First-principles data

crystal & symmetry & system & method & result \\
\hline
tetragonal Sr$_{5}$Bi$_{2}$O$_{2}$ & P4/mmm & - & mBEEF & mean electron effective mass 0.20 electron masses \\
tetragonal Sc$_{3}$Pd$_{2}$Ru & P4/mmm & - & GGA-PBEsol & elastic constant C33 151.3 GPa; elastic constant C44 53.35 GPa; Drude plasma energy (mean over directions) 5.018 eV; Drude plasma energy (in the basal plane) 4.541 eV; Drude plasma energy (along c) 5.857 eV; resistivity times mean free path, ρλ (mean over directions) 11.16 10⁻¹⁶ Ω m² \\
orthorhombic CdZn$_{3}$Se$_{3}$Te & Pmm2 & +1.2% axial strain in the [010] direction & r²SCAN & lowest optical phonon at the zone centre (negative if imaginary) 45.93 cm⁻¹ \\
orthorhombic Au$_{3}$Cu$_{5}$ & Cmmm & - & EAM (force field) & shear modulus (Hill average) 25.58 GPa; Young's modulus (Hill average) 71.51 GPa; Poisson's ratio (Hill average) 0.398; longitudinal speed of sound in a polycrystal 3.332 km/s; transverse speed of sound in a polycrystal 1.372 km/s; elastic Debye temperature 192.3 K \\